{"compound": "amorphous Ga-Zn oxide (Ga:Zn = 1:5)", "system": "Zn atom (bonded to 4 O; 3.28 Å from the defect) at an O vacancy with one H 2.3 Å away (charge -1; as H on metal; the missing O was bonded to 2 Ga and 1 Zn; the metals nearest to the vacant site are Ga at 1.6 Å, Ga at 1.8 Å, Zn at 2.5 Å, Zn at 2.9 Å and Zn at 3.3 Å)", "method": "r2SCAN meta-GGA", "remark": "such values missed their lab check; a learned potential made the glass; metals trap two of the electrons, and in HSE06 such forms are almost never as stable as charge +1", "⁶⁷Zn quadrupolar coupling constant C_Q [MHz]": 23.6, "η_Q": 0.07}